Calculated properties

the aqueous cleavage of the Si-O bond of Si(OH)2F-OSi(OH)3 (a cluster model of SiO2) by F⁻, 6 further explicit waters, etchant at 1 mol/L, associative path by PBE0-D3(BJ)/SMD//B3LYP-D4 (remark: this method missed its lab check) → maximum Gibbs energy rise from the reactants or any minimum to a later transition state at 25 °C 64.6 kJ mol⁻¹, base-10 logarithm of the per-bond Eyring rate in s⁻¹ at 25 °C and an etchant concentration of 1 mol L⁻¹ 1.5
CCCHCHCHCO/Ir(100) adsorption system by rev-vdW-DF2 → nearest-neighbour C_ads–Ir_surf distance 1.97 Å, nearest-neighbour O_ads–Ir_surf distance 2.21 Å, longest C-C bond length in the adsorbate 1.49 Å, r(C–O) within the adsorbate 1.37 Å
monoclinic ZrO2, interstitial nitrogen atom (N(i)), total magnetic moment 1 μB for q = -2 and 0 μB for q = -3 by r2SCAN (remark: one charge is never the lowest (negative U)) → mass-weighted structural difference ΔQ = (Σ m_i ΔR_i²)^½ between charge states -2 and -3 5.47 amu^½ Å, maximum displacement of any atom between the q = -2 and q = -3 geometries 0.45 Å
α-cristobalite SiO2(101) with 4.9 single Si-OH groups per nm², reaction O-H* + SiMe3Cl + NH3 → O-SiMe3* + NH3·HCl (first ligand exchange), in-plane supercell area 1.63 nm² by HSE06-D3(BJ)//r2SCAN+rVV10 (remark: r2SCAN+rVV10 missed its lab check on barriers; a higher saddle may lie on the way; the saddle covers only a later part of the step; the saddle covers only part of the step) → reverse activation energy from the adsorbed products 1.27 eV
amorphous mixed oxide of indium, gallium and zinc in the atomic proportions 1:3:6, O atom (neighbours Zn at 1.92 Å (which has 4 O), Zn at 1.99 Å (4 O), Zn at 2.07 Å (5 O), In at 2.14 Å (5 O)), defect-free, melt-quenched sample 7, broadened by 1 eV, energy scale aligned to the experimental peak of ZnO by LAK with a full core hole on r2SCAN geometries (remark: not checked against measurements; a learned potential made the glass) → oxygen K-edge photoabsorption cross section at peak 1 of 3 0.93 Mb, σ_abs at O K-edge peak 2 of 3 0.87 Mb, O K-edge XAS peak height (absolute cross section, 3rd of 3 peaks) 0.53 Mb
corundum (Al2O3), substitutional mercury on the aluminum site (Hg(Al)), charge 0, spin 1/2, about C1 symmetry, nucleus: O with 3 Al at 1.82 to 1.94 Å and 1 Hg at 2.08 Å, 3.0 Å from the atom with the most spin by PBEsol on HSE06 geometries → ¹⁷O isotropic hyperfine coupling constant -6.35 MHz, electron–nuclear dipolar coupling constant T for ¹⁷O (A∥ = A_iso + 2T) -13.0 MHz, atomic spin population (Voronoi partitioning) 0.075 electrons
reaction Al(CH3)3* → Al(CH3)2* + CH3* on Al/Ni-terminated NiAl(110) precovered with 7.5 CH3 per nm², slab cell with a surface area of 0.94 nm² by harmonic transition-state theory on RPBE//rev-vdW-DF2 (remark: the layer rearranges into a higher form than its reference, and a lower one may exist; an adsorbed state may be short-lived; the layer rearranges into a lower form than its reference; the layer has a lower arrangement that the search missed; the barrier may be too high, as the path starts above the reactants' lowest state; the saddle has no imaginary mode on a rigid slab) → log10 of the reverse reaction rate per site in s⁻¹ at unit coverages and 300 °C 2.9
antipolar Pbca phase of HfO2 with Sc substituted on 6.25% of the cation sites and 1.56% of the O sites vacant for charge compensation, Hf30Sc2O63 SQS supercell, one configuration, matched to the polar phase's (001) plane at +3% biaxial strain, own lowest-energy orientation by LDA (remark: not checked against measurements) → shortest cell edge in the pseudocubic setting 4.832 Å, median of the three pseudocubic lattice parameters 5.126 Å, longest cell edge in the pseudocubic setting 5.329 Å
Ge(001)-(2×1):H surface, apart from the reacting sites, reaction Br* + H* → HBr(g) (recombinative desorption) at the two atoms of one dimer (Ge-Br and Sn-H), in-plane supercell area 2.56 nm² by HSE06-D3(BJ)//r2SCAN+rVV10 with a ωB97M-V cluster correction (remark: r2SCAN+rVV10 missed its lab check on barriers; no saddle was found) → activation energy 2.01 eV
amorphous In-Ga-O with In:Ga = 1:1, O atom (bonded to 3 Ga; 3.03 Å from the defect) at an O vacancy (charge +2; the missing O was bonded to 1 In and 2 Ga; nearest metals Ga at 1.7 Å, Ga at 1.8 Å, In at 2.1 Å, Ga at 2.9 Å and Ga at 3.2 Å) by LAK on r2SCAN geometries (remark: such values missed their lab check; a learned potential made the glass; includes a lasting rearrangement of the glass) → oxygen-17 quadrupolar coupling C_Q 5.22 MHz
clean (110) surface of molybdenum, surface Mo atom (bonded to 10 Mo, and to C of the adsorbate; level with the adsorbate-free surface's top heavy atom) beside intact adsorbed Hf(NEt2)4, 0.65 nm⁻² coverage by PBEsol ΔSCF on r2SCAN+rVV10 geometries (remark: its lab check passed, but had no case like this) → Mo 3d5/2 core-level binding energy relative to E_F (calibrated against one experimental peak) 227.65 eV, Mo 3d5/2 core-level shift with respect to the substrate line -0.25 eV
4H-SiC (space group P63mc), Cl on C's site next to Si on C's site, 4H polytype, charge +2, spin 1/2, on the hexagonal site of C and the quasi-cubic site of C, about Cs symmetry, nucleus: C with 4 Si at 1.84 to 1.88 Å, 1.84 Å from the atom with the most spin, mean of 2 alike by HSE06 → ¹³C Fermi contact term a 23.2 MHz, b(¹³C) (where A∥ = a + 2b) 1.95 MHz, atomic spin population (Voronoi partitioning) 0.026 electrons, atomic s spin population ρ_s (PAW sphere) 0.003 electrons, PAW-sphere p spin population of the atom 0.004 electrons
gas-phase silylation reaction SiBr4 + SiHCl3 → SiBr3SiCl3 + HBr by PBE0-D3(BJ)//ωB97X-D3(BJ) (remark: not checked against measurements) → 298 K reaction enthalpy 65.5 kJ mol⁻¹
cubic SrTiO3 (Pm-3m) with Zr on 12.5% of the Ti sites (2.1×10²¹ cm⁻³), periodic array of neutral dopants, at the undoped r2SCAN lattice, no spin-orbit coupling by HSE06 on r2SCAN geometries (remark: not checked against measurements; forms that distort the whole host were lower) → scattering potential of the dopant for conduction electrons (product of cell volume and r.m.s. matrix element, wave vector change 0.80 Å⁻¹, 0.09 eV from the band edge) 78 eV Å³
MoSi2 (space group I4/mmm, tetragonal), interstitial chromium diffusion by optB86b-vdW on r2SCAN geometries (remark: not checked against measurements) → in-plane migration barrier, (001) plane 1.13 eV, E_m (3D) 1.43 eV
Si vacancy near the Si2N2O/Si(001) interface, 2.3 Å on the Si side of interface 1, site bonded to 4 Si atoms by TASK (remark: one site in one model; one charge is only metastable; a nearby site is lower; a lower state of another sort isn't counted; includes a wider rearrangement of the stack; the same calculation in HSE06 missed its lab check) → defect level (0/-1) above E_V of silicon 1.45 eV
the reaction SiHCl3* → SiCl3* + H* on Si-terminated Mo3Si(110) precovered with 8.9 Si per nm², 1.35 nm² cell by harmonic transition-state theory on optB88-vdW//rev-vdW-DF2 (remark: the same calculation in rev-vdW-DF2 missed its lab check on clean surfaces' barriers; may be too fast, as any rise to the separated fragments isn't counted) → log10 of the rate constant of the forward reaction in s⁻¹ at 200 °C 6.9, log10 of the rate constant of the forward reaction in s⁻¹ at 300 °C 7.8, log10 of the rate constant of the forward reaction in s⁻¹ at 400 °C 8.4, log10 of the reactive sticking probability at 300 °C -3.3
amorphous indium zinc oxide (1:2 In:Zn) with one O replaced by F, site-averaged by HSE06 (relaxed in HSE06) (remark: a learned potential made the glass; not checked against measurements; some of the neutral vacancies are shallow in r2SCAN, and may ionise in a larger cell) → Fermi level, counted upwards from the conduction band minimum, at which the ion takes two electrons and parts into a neutral O vacancy and a distant ion (charge +1) 0.68 eV
RhSi (space group Pnma, orthorhombic), beryllium diffusion by exchange with a vacancy, Si-site species + V_Si pair, cell setting with b < a < c by PBEsol on r2SCAN geometries (remark: the same calculation in r2SCAN missed its lab check) → extrinsic diffusion activation energy (fixed vacancy concentration) 0.81 eV
beta-Si3N4 (space group P6_3/m, hexagonal), complex formed by a nitrogen vacancy and substitutional carbon on the silicon site (V(N)–C(Si)), on N bonded to 3 Si at 1.74 Å on average, magnetization 1 μB per cell at charge 0 and 0 μB per cell at charge -1, not the lowest-energy form at charge 0 by r2SCAN + one-dimensional multiphonon theory with HSE06 coupling (remark: other routes probably dominate; such values missed their lab check badly, and real capture can be far faster) → hole capture cross section by direct multiphonon emission at room temperature for the defect in charge state -1 3.5e-18 cm²
RuSi (space group Pm-3m), Br migration by the interstitial mechanism, on the way Br takes a site of Si and pushes that atom out by r2SCAN+rVV10 + harmonic transition-state theory on rescaled r2SCAN geometries and vibrations (remark: not checked against measurements; the small cell strains the interstitial, raising its energy; the small cell strains the saddle, raising its energy; one saddle of the network is mostly a move of host atoms, with an assumed prefactor; the barrier differs much at the rougher settings that chose the path; most of the impurity would be trapped at vacancies, so a measured diffusivity would be lower) → log10 of the diffusion coefficient in m²/s at 100 °C -22.4, log10 of the diffusion coefficient in m²/s at 400 °C -15.5, log10 of the diffusion coefficient in m²/s at 800 °C -12.5, apparent activation energy of the diffusion coefficient at 400 °C 1.10 eV, log₁₀[D₀/(m² s⁻¹)] at 400 °C -7.2
In2O3 in the amorphous phase, O atom (neighbours In at 2.08 Å (which has 5 O), In at 2.16 Å (6 O), In at 2.20 Å (4 O), In at 2.24 Å (5 O); 2.52 Å from the defect) at interstitial H (charge -1; as H on metal; nearest metals In at 1.9 Å, In at 2.0 Å, In at 2.9 Å, In at 3.3 Å and In at 3.4 Å) by r2SCAN (remark: such values missed their lab check; a learned potential made the glass; the structure isn't a minimum in HSE06; usually not the lowest form at this charge) → oxygen-17 quadrupolar coupling C_Q 1.54 MHz, EFG tensor asymmetry 0.54
epi-Si0.5Ge0.5 on (001) Si with no strain relaxation, Ge vacancy (charge -1; spin moment 1 μB; 0.7 Å into the Si0.5Ge0.5 from the interface; nearest its centre are Ge at 2.0 Å, Ge at 2.0 Å and Si at 2.1 Å) in a stack by PBEsol on HSE06 geometries (remark: atoms' shifts narrowly missed their lab check; one small model of the interface; includes a wider rearrangement of the stack; atoms move off their sites) → defect-induced Ge 2p BE shift without final-state effects (mean of 2 atoms 2.0 Å from the defect center) -0.08 eV, defect-induced Si 2p BE shift without final-state effects (mean of 2 atoms 2.1 Å from the defect center) -0.39 eV, defect-induced initial-state Ge 2p core-level shift for one atom 3.5 Å from the defect center -0.04 eV, defect-induced initial-state Ge 2p core-level shift for one atom 3.6 Å from the defect center -0.06 eV, defect-induced initial-state Si 2p core-level shift for one atom 3.7 Å from the defect center -0.11 eV, defect-induced initial-state Ge 2p core-level shift for one atom 3.7 Å from the defect center -0.22 eV
a free-standing (211) film of 5 cation layers cut from antipolar orthorhombic (Pbca) HfO2, indexed on a 10.0 × 5.2 × 5.0 Å cell, with 3 HF taken up on each face per 89 Å² cell by r2SCAN+rVV10 (remark: not checked against measurements) → ECN of cation layer 1 from each surface, averaged over the two sides 6.3, ECN of cation layer 2 from each surface, averaged over the two sides 6.8, ECN of cation layer 3 from each surface, averaged over the two sides 6.9